Calculated properties

We ran HSE06 hybrid DFT on Bi$_2$O$_2$(C$_4$O$_4$) (C2/m) and found that its theoretical band gap is 3.51 eV.
When ScIn$_3$S$_6$ (R3) is calculated with strained cells' levels (r²SCAN, without spin-orbit coupling), the holes' deformation potential is 0.9 eV.